First-principles data

Task: estimate the HSE06 result for trigonal Sn<sub>2</sub>Au<sub>2</sub>MgSr [P-3m1].
Answer: calculated band gap 0.00 eV

Task: estimate the vdW-DF-C09 result for cubic Ca<sub>3</sub>SrO<sub>4</sub> [Pm-3m] (+1% (001) biaxial strain).
Answer: energy relative to the unstrained cell 2.119 meV/atom and mean in-plane stress, positive in tension 2.302 GPa

Q: What does PBEsol give for Cu3PtNi2 [P3m1] (remark: without LO-TO splitting)?
A: The highest zone-center phonon is 287 cm-1.

Task: estimate the mBJ result for triclinic Al1 As1 Ga1 In2 Sb3 [P1].
Answer: calculated smallest direct gap 0.796 eV

Q: What does LDA give for MgTi2Cu3 [P4/mmm] (on the lattice of MgTi2Pd3)?
A: The calculated band gap is 0.00 eV.

Task: estimate the optB88-vdW result for Li2InGaSe4 [I-4].
Answer: volume 25.4 Å³/atom

Q: What does PBEsol give for tetragonal Cs<sub>2</sub>Rb<sub>2</sub>OBr<sub>2</sub> [I4/mmm]?
A: The lowest optical phonon at the zone centre (negative if imaginary) is -26.88 cm⁻¹.

Task: estimate the r2SCAN result for Sc3VP4 [P3m1].
Answer: density of states within about 0.2 eV of the Fermi level 0.322 states/eV per atom, shear modulus (Hill average) 75.13 GPa, Young's modulus (Hill average) 185.0 GPa, elastic constant C11 190.4 GPa, elastic constant C12 59.48 GPa and elastic constant C13 79.85 GPa

Q: What does r2SCAN give for tetragonal NiCo<sub>4</sub>Sc<sub>5</sub> [P4/mmm] (under uniaxial strain of +0.8% in the [100] direction)?
A: The magnetic moment is 0.12 μB/atom.

Task: estimate the r2SCAN result for rhombohedral Mg<sub>2</sub>Cd<sub>3</sub>Se<sub>2</sub>Te<sub>3</sub> [R3m].
Answer: electron effective mass 0.14 m_e

Task: estimate the LDA result for rhombohedral AlInSe<sub>3</sub> [R3c] (remark: doubtful: the gap is so narrow that the bands may be inverted).
Answer: electron effective mass 0.05 m_e

Q: What does r2SCAN give for trigonal Pb<sub>2</sub>Sn<sub>3</sub>Si<sub>3</sub> [P3m1] ((10-10) in-plane biaxial strain of +1%, no out-of-plane cell relaxation)?
A: The energy relative to the unstrained cell is 2.298 meV/atom and the mean in-plane stress, positive in tension is 1.176 GPa.